Computed values

With PBEsol, we obtain for V3Mo [Immm] a transverse speed of sound in a polycrystal of 2.372 km/s and an elastic Debye temperature of 335.9 K.
Calculations on MgHgGa2Al2S6Se2 [P1] with PET-OMat-S (machine-learned potential) yield a transverse speed of sound in a polycrystal of 2.369 km/s and an elastic Debye temperature of 271.7 K.
Calculations on V4CoOs3 [Im-3m] with MACE-MPA-0 (machine-learned potential) yield a transverse speed of sound in a polycrystal of 2.251 km/s and an elastic Debye temperature of 319.2 K.
Calculations on MgZrSc5Sn [Amm2] with r2SCAN yield a transverse speed of sound in a polycrystal of 3.016 km/s and an elastic Debye temperature of 349.9 K.
With PET-OMAD-S (machine-learned potential), we obtain for CdHg4SeS4 [P1] a transverse speed of sound in a polycrystal of 1.414 km/s and an elastic Debye temperature of 160.8 K.
With MACE-MPA-0 (machine-learned potential), we obtain for HfTa4Ti3Si4 [Amm2] a transverse speed of sound in a polycrystal of 3.116 km/s and an elastic Debye temperature of 407.9 K.
With PET-OMat-S (machine-learned potential), we obtain for Hf4Ir3RhCo4Ga4 [P-43m] a transverse speed of sound in a polycrystal of 1.969 km/s and an elastic Debye temperature of 268.1 K.
Calculations on Ru3Co2RhAl6 [Cmmm] with r2SCAN yield a transverse speed of sound in a polycrystal of 4.086 km/s and an elastic Debye temperature of 579.5 K.
Calculations on Hf4Zr2AlAs2 [Amm2] with r2SCAN yield a transverse speed of sound in a polycrystal of 2.649 km/s and an elastic Debye temperature of 324.5 K.
Calculations on SrCuMnGe2 [I-4m2] with PBEsol yield a transverse speed of sound in a polycrystal of 2.726 km/s and an elastic Debye temperature of 340.7 K.
With MACE-MPA-0 (machine-learned potential), we obtain for SnPbTi2O6 [I4mm] a transverse speed of sound in a polycrystal of 2.542 km/s and an elastic Debye temperature of 345.1 K.
Calculations on Zn3HgGe2Te8 [C2] with PET-OMAD-S (machine-learned potential) yield a transverse speed of sound in a polycrystal of 1.762 km/s and an elastic Debye temperature of 188.3 K.
With HSE06, we obtain for CaMgAgGaSe4 [I-4] a transverse speed of sound in a polycrystal of 1.670 km/s and an elastic Debye temperature of 185.2 K.
Calculations on SrCa3Zn4O8 [Pm] with MACE-MPA-0 (machine-learned potential) yield a transverse speed of sound in a polycrystal of 3.199 km/s and an elastic Debye temperature of 449.1 K.
With PET-OMAD-S (machine-learned potential), we obtain for Pd3CuAu4 [Cmmm] a transverse speed of sound in a polycrystal of 1.618 km/s and an elastic Debye temperature of 219.2 K.
With PET-MAD-S 1.6 (machine-learned potential), we obtain for Ba6SrCa5Mg4 [C2/m] a transverse speed of sound in a polycrystal of 1.854 km/s and an elastic Debye temperature of 170.4 K.
Calculations on Sc5Ga2N7 [C2/m] with PBEsol yield a transverse speed of sound in a polycrystal of 5.203 km/s and an elastic Debye temperature of 777.9 K.
With PBEsol, we obtain for MgY2Te4 [C2/m] a transverse speed of sound in a polycrystal of 1.955 km/s and an elastic Debye temperature of 205.8 K.
With PET-MAD-S 1.6 (machine-learned potential), we obtain for PbCd3Se2S2 [Cm] a transverse speed of sound in a polycrystal of 1.464 km/s and an elastic Debye temperature of 161.4 K.
Calculations on CsRbAg6TeS3 [Cm] with r2SCAN yield a transverse speed of sound in a polycrystal of 1.173 km/s and an elastic Debye temperature of 122.6 K.
With MACE-MPA-0 (machine-learned potential), we obtain for FeRh4ZnSnPb [I-4m2] a transverse speed of sound in a polycrystal of 1.714 km/s and an elastic Debye temperature of 230.4 K.
Calculations on CuAlSeTe [Cc] with PBEsol yield a transverse speed of sound in a polycrystal of 2.308 km/s and an elastic Debye temperature of 266.9 K.
Calculations on TiNb2Co8Al [Fmm2] with SevenNet-0 (machine-learned potential) yield a transverse speed of sound in a polycrystal of 2.553 km/s and an elastic Debye temperature of 371.1 K.
Calculations on Lu8O8H5F3 [R3m] with SevenNet-l3i5 (machine-learned potential) yield a transverse speed of sound in a polycrystal of 2.457 km/s and an elastic Debye temperature of 356.2 K.
Calculations on MgScAg10 [Imm2] with SevenNet-l3i5 (machine-learned potential) yield a transverse speed of sound in a polycrystal of 1.499 km/s and an elastic Debye temperature of 191.2 K.
Calculations on Pb5SnSeS5 [Pm] with PET-OMat-S (machine-learned potential) yield a transverse speed of sound in a polycrystal of 1.767 km/s and an elastic Debye temperature of 194.7 K.
With PBEsol, we obtain for MnCo4 [I4/m] (remark: doubtful) a transverse speed of sound in a polycrystal of 3.863 km/s and an elastic Debye temperature of 585.1 K.
Calculations on Li12Ta3BiO16 [R3m] with MACE-MPA-0 (machine-learned potential) yield a transverse speed of sound in a polycrystal of 3.205 km/s and an elastic Debye temperature of 491.2 K.
With MACE-MPA-0 (machine-learned potential), we obtain for La2BiSbO4Te2 [Amm2] a transverse speed of sound in a polycrystal of 1.458 km/s and an elastic Debye temperature of 177.7 K.
Calculations on Hg6TeS5 [P1] with PET-OMAD-S+D3(BJ) (machine-learned potential) yield a transverse speed of sound in a polycrystal of 1.381 km/s and an elastic Debye temperature of 162.3 K.
Calculations on AlGaSb2O8 [Cm] with MACE-MPA-0+D3(BJ) (machine-learned potential) yield a transverse speed of sound in a polycrystal of 3.512 km/s and an elastic Debye temperature of 508.0 K.
Calculations on Ca2Zn11CuGe4 [I4/mmm] with PET-OMat-S (machine-learned potential) yield a transverse speed of sound in a polycrystal of 2.100 km/s and an elastic Debye temperature of 270.4 K.